Compound & Space group & System & Method & Result \\
\hline
RuPd7Pt4 & P-3m1 & 99Ru Mössbauer spectrum & r²SCAN & Ru isomer shift relative to Ru metal -0.12 mm/s; quadrupole coupling eQV_zz at the Ru site 0.20 mm/s; V$_{zz}$(Ru) 2.58 ×10²¹ V/m²; asymmetry parameter of the electric field gradient at Ru 0.00 \\
Ru2AlSi & P4/mmm & 99Ru Mössbauer spectrum & r²SCAN & Ru isomer shift relative to Ru metal -0.42 mm/s; quadrupole coupling eQV_zz at the Ru site -0.16 mm/s; V$_{zz}$(Ru) -2.10 ×10²¹ V/m²; asymmetry parameter of the electric field gradient at Ru 0.17 \\
Mn$_{2}$Fe$_{2}$Ru & C2/m, No. 12 & Mössbauer hyperfine parameters of 99Ru & r²SCAN & Ru isomer shift relative to Ru metal -0.07 mm/s; quadrupole coupling eQV_zz at the Ru site 0.28 mm/s; V$_{zz}$(Ru) 3.61 ×10²¹ V/m²; asymmetry parameter of the electric field gradient at Ru 0.43 \\
Y$_{5}$RuAg$_{4}$ & P4/mmm, No. 123 & Mössbauer hyperfine parameters of 99Ru & r²SCAN & Ru isomer shift relative to Ru metal -0.15 mm/s; quadrupole coupling eQV_zz at the Ru site 0.11 mm/s; V$_{zz}$(Ru) 1.40 ×10²¹ V/m²; asymmetry parameter of the electric field gradient at Ru 0.00 \\
YSc3Ru2 & P4/mmm & 99Ru Mössbauer spectrum & r²SCAN & Ru isomer shift relative to Ru metal -0.07 mm/s; quadrupole coupling eQV_zz at the Ru site 0.27 mm/s; V$_{zz}$(Ru) 3.53 ×10²¹ V/m²; asymmetry parameter of the electric field gradient at Ru 0.00 \\
VRuIrPt & Pmmm, No. 47 & Mössbauer hyperfine parameters of 99Ru & r²SCAN & Ru isomer shift relative to Ru metal -0.14 mm/s; quadrupole coupling eQV_zz at the Ru site -0.19 mm/s; V$_{zz}$(Ru) -2.48 ×10²¹ V/m²; asymmetry parameter of the electric field gradient at Ru 0.53 \\
TaVMoRu & P4mm, No. 99 & Mössbauer hyperfine parameters of 99Ru & r²SCAN & Ru isomer shift relative to Ru metal -0.01 mm/s; quadrupole coupling eQV_zz at the Ru site -0.39 mm/s; V$_{zz}$(Ru) -5.00 ×10²¹ V/m²; asymmetry parameter of the electric field gradient at Ru 0.00 \\
ZrRuZn4 & F-43m & 99Ru Mössbauer spectrum & r²SCAN & Ru isomer shift relative to Ru metal -0.63 mm/s; quadrupole coupling eQV_zz at the Ru site 0.00 mm/s \\
Sc$_{4}$Ru$_{2}$CuGa & R$\bar{3}$m, No. 166 & Mössbauer hyperfine parameters of 99Ru & r²SCAN & Ru isomer shift relative to Ru metal 0.10 mm/s; quadrupole coupling eQV_zz at the Ru site 0.00 mm/s \\
Ru$_{2}$MnGa & P4/mmm, No. 123 & Mössbauer hyperfine parameters of 99Ru & r²SCAN & Ru isomer shift relative to Ru metal -0.32 mm/s; quadrupole coupling eQV_zz at the Ru site -0.15 mm/s; V$_{zz}$(Ru) -1.92 ×10²¹ V/m²; asymmetry parameter of the electric field gradient at Ru 0.00 \\
Y$_{2}$RuO$_{6}$ & P2$_{1}$/c, No. 14 & Mössbauer hyperfine parameters of 99Ru & r²SCAN & Ru isomer shift relative to Ru metal 0.35 mm/s; quadrupole coupling eQV_zz at the Ru site -0.61 mm/s; V$_{zz}$(Ru) -7.90 ×10²¹ V/m²; asymmetry parameter of the electric field gradient at Ru 0.67 \\
CuRu$_{3}$O$_{12}$ & R3c, No. 161 & Mössbauer hyperfine parameters of 99Ru & r²SCAN & Ru isomer shift relative to Ru metal 0.87 mm/s; quadrupole coupling eQV_zz at the Ru site 0.56 mm/s; V$_{zz}$(Ru) 7.22 ×10²¹ V/m²; asymmetry parameter of the electric field gradient at Ru 0.33 \\
Sc$_{3}$RuRh$_{2}$Al$_{3}$ & P$\bar{6}$2m, No. 189 & Mössbauer hyperfine parameters of 99Ru & r²SCAN & Ru isomer shift relative to Ru metal -0.19 mm/s; quadrupole coupling eQV_zz at the Ru site 0.68 mm/s; V$_{zz}$(Ru) 8.73 ×10²¹ V/m²; asymmetry parameter of the electric field gradient at Ru 0.00 \\
C$_{11}$H$_{12}$ClF$_{3}$N$_{2}$O$_{2}$RuS & P$\bar{1}$, No. 2 & Mössbauer hyperfine parameters of 99Ru & r2SCAN+rVV10 & Ru isomer shift relative to Ru metal -0.57 mm/s; quadrupole coupling eQV_zz at the Ru site 0.70 mm/s; V$_{zz}$(Ru) 9.04 ×10²¹ V/m²; asymmetry parameter of the electric field gradient at Ru 0.15 \\
ScNiRuZn & Pmmm, No. 47 & Mössbauer hyperfine parameters of 99Ru & r²SCAN & Ru isomer shift relative to Ru metal -0.33 mm/s; quadrupole coupling eQV_zz at the Ru site 0.49 mm/s; V$_{zz}$(Ru) 6.37 ×10²¹ V/m²; asymmetry parameter of the electric field gradient at Ru 1 \\
FeRuSi$_{2}$ & Pmma, No. 51 & Mössbauer hyperfine parameters of 99Ru & r²SCAN & Ru isomer shift relative to Ru metal -0.39 mm/s; quadrupole coupling eQV_zz at the Ru site -0.14 mm/s; V$_{zz}$(Ru) -1.82 ×10²¹ V/m²; asymmetry parameter of the electric field gradient at Ru 0.31 \\
Ti$_{4}$TaRu & C2/m, No. 12 & Mössbauer hyperfine parameters of 99Ru & r²SCAN & Ru isomer shift relative to Ru metal 0.17 mm/s; quadrupole coupling eQV_zz at the Ru site 0.43 mm/s; V$_{zz}$(Ru) 5.58 ×10²¹ V/m²; asymmetry parameter of the electric field gradient at Ru 0.27 \\
LaRu$_{2}$SbN & Cmcm, No. 63 & Mössbauer hyperfine parameters of 99Ru & r²SCAN & Ru isomer shift relative to Ru metal -0.43 mm/s; quadrupole coupling eQV_zz at the Ru site 0.30 mm/s; V$_{zz}$(Ru) 3.88 ×10²¹ V/m²; asymmetry parameter of the electric field gradient at Ru 0.37 \\
V$_{4}$Ru$_{4}$Pt$_{5}$ & I4/m, No. 87 & Mössbauer hyperfine parameters of 99Ru & r²SCAN & Ru isomer shift relative to Ru metal -0.08 mm/s; quadrupole coupling eQV_zz at the Ru site 0.17 mm/s; V$_{zz}$(Ru) 2.18 ×10²¹ V/m²; asymmetry parameter of the electric field gradient at Ru 0.72 \\
Sc$_{3}$RuZn$_{8}$ & R3m, No. 160 & Mössbauer hyperfine parameters of 99Ru & r²SCAN & Ru isomer shift relative to Ru metal -0.63 mm/s; quadrupole coupling eQV_zz at the Ru site 0.00 mm/s; V$_{zz}$(Ru) 0.032 ×10²¹ V/m²; asymmetry parameter of the electric field gradient at Ru 0.00 \\
SrRuIrB$_{2}$ & I$\bar{4}$m2, No. 119 & Mössbauer hyperfine parameters of 99Ru & r²SCAN & Ru isomer shift relative to Ru metal -0.20 mm/s; quadrupole coupling eQV_zz at the Ru site 0.89 mm/s; V$_{zz}$(Ru) 11.5 ×10²¹ V/m²; asymmetry parameter of the electric field gradient at Ru 0.00 \\
CaLa2Ru & P21/m & 99Ru Mössbauer spectrum & r²SCAN & Ru isomer shift relative to Ru metal 0.16 mm/s; quadrupole coupling eQV_zz at the Ru site -0.71 mm/s; V$_{zz}$(Ru) -9.18 ×10²¹ V/m²; asymmetry parameter of the electric field gradient at Ru 0.68 \\
MnRuSn$_{4}$ & I4/mcm, No. 140 & Mössbauer hyperfine parameters of 99Ru & r²SCAN & Ru isomer shift relative to Ru metal -0.58 mm/s; quadrupole coupling eQV_zz at the Ru site -0.05 mm/s; V$_{zz}$(Ru) -0.65 ×10²¹ V/m²; asymmetry parameter of the electric field gradient at Ru 0.00 \\
La$_{2}$Ru$_{2}$Ga & Cmce, No. 64 & Mössbauer hyperfine parameters of 99Ru & r²SCAN & Ru isomer shift relative to Ru metal -0.16 mm/s; quadrupole coupling eQV_zz at the Ru site -1.18 mm/s; V$_{zz}$(Ru) -15.2 ×10²¹ V/m²; asymmetry parameter of the electric field gradient at Ru 0.43 \\
Y$_{2}$Ru$_{2}$Si$_{2}$C & C2/m, No. 12 & Mössbauer hyperfine parameters of 99Ru & r²SCAN & Ru isomer shift relative to Ru metal -0.08 mm/s; quadrupole coupling eQV_zz at the Ru site -0.22 mm/s; V$_{zz}$(Ru) -2.90 ×10²¹ V/m²; asymmetry parameter of the electric field gradient at Ru 0.78 \\
TlRu$_{2}$O$_{8}$ & C2/m, No. 12 & Mössbauer hyperfine parameters of 99Ru & r²SCAN & Ru isomer shift relative to Ru metal 0.89 mm/s; quadrupole coupling eQV_zz at the Ru site -0.21 mm/s; V$_{zz}$(Ru) -2.77 ×10²¹ V/m²; asymmetry parameter of the electric field gradient at Ru 0.66 \\
RuSnSb6 & C2/m & 99Ru Mössbauer spectrum & r2SCAN+rVV10 & Ru isomer shift relative to Ru metal -0.55 mm/s; quadrupole coupling eQV_zz at the Ru site -0.13 mm/s; V$_{zz}$(Ru) -1.64 ×10²¹ V/m²; asymmetry parameter of the electric field gradient at Ru 0.71 \\
Zr$_{3}$Ru$_{2}$Si$_{4}$ & C2/m, No. 12 & Mössbauer hyperfine parameters of 99Ru & r²SCAN & Ru isomer shift relative to Ru metal -0.23 mm/s; quadrupole coupling eQV_zz at the Ru site 0.40 mm/s; V$_{zz}$(Ru) 5.10 ×10²¹ V/m²; asymmetry parameter of the electric field gradient at Ru 0.58 \\
CuRuO$_{3}$ & Im$\bar{3}$, No. 204 & Mössbauer hyperfine parameters of 99Ru & r²SCAN & Ru isomer shift relative to Ru metal -0.29 mm/s; quadrupole coupling eQV_zz at the Ru site -0.04 mm/s; V$_{zz}$(Ru) -0.47 ×10²¹ V/m²; asymmetry parameter of the electric field gradient at Ru 0.00 \\
Rb$_{2}$TlRuCl$_{6}$ & I4/m, No. 87 & Mössbauer hyperfine parameters of 99Ru & r2SCAN+rVV10 & Ru isomer shift relative to Ru metal -0.67 mm/s; quadrupole coupling eQV_zz at the Ru site -1.60 mm/s; V$_{zz}$(Ru) -20.7 ×10²¹ V/m²; asymmetry parameter of the electric field gradient at Ru 0.00 \\
SrCaRu$_{2}$O$_{6}$ & Pmc2$_{1}$, No. 26 & Mössbauer hyperfine parameters of 99Ru & r²SCAN & Ru isomer shift relative to Ru metal -0.32 mm/s; quadrupole coupling eQV_zz at the Ru site -0.08 mm/s; V$_{zz}$(Ru) -1.05 ×10²¹ V/m²; asymmetry parameter of the electric field gradient at Ru 0.49 \\
Sr$_{2}$RuIrO$_{6}$ & R$\bar{3}$, No. 148 & Mössbauer hyperfine parameters of 99Ru & r²SCAN & Ru isomer shift relative to Ru metal -0.23 mm/s; quadrupole coupling eQV_zz at the Ru site -0.04 mm/s; V$_{zz}$(Ru) -0.56 ×10²¹ V/m²; asymmetry parameter of the electric field gradient at Ru 0.00 \\